First-principles data

PdMnLaSi2 (I-4m2) / r2SCAN meta-GGA / formation energy -0.82 eV/atom
Rb2NaAsO4 (P21/m) / r2SCAN meta-GGA / formation energy -1.88 eV/atom
CuRhNi2 (Cm) / r2SCAN meta-GGA / formation energy 0.04 eV/atom
PuMgCaO6 (P-31c) / r2SCAN meta-GGA / formation energy -2.49 eV/atom
MgIn6Bi (C2/m) / r2SCAN meta-GGA / formation energy 0.01 eV/atom
Bi4RhNiLa2 (P-4m2) / r2SCAN+rVV10 / formation energy -0.67 eV/atom
Sr2CaPd9 (R-3m) / r2SCAN meta-GGA / formation energy -0.53 eV/atom
Ag2ScCa (P4/mmm) / r2SCAN meta-GGA / formation energy -0.27 eV/atom
PtLa2N2 (I4/mmm) / r2SCAN meta-GGA / formation energy -1.44 eV/atom
C15H11MnN12 (P-1) / r2SCAN+rVV10 / formation energy 0.11 eV/atom
C16H11NO2 (P-1) / r2SCAN+rVV10 / formation energy -0.07 eV/atom
AlCuSrS3 (P21/m) / r2SCAN meta-GGA / formation energy -1.36 eV/atom
Zn6RuNi5 (Cmmm) / r2SCAN meta-GGA / formation energy -0.21 eV/atom
Bi2SmRb3Te6 (C2/m) / r2SCAN+rVV10 / formation energy -1.04 eV/atom
NaLaP2O7 (Pnma) / r2SCAN meta-GGA / formation energy -2.89 eV/atom
Ga5Ir4Ru (P4/mmm) / r2SCAN meta-GGA / formation energy -0.45 eV/atom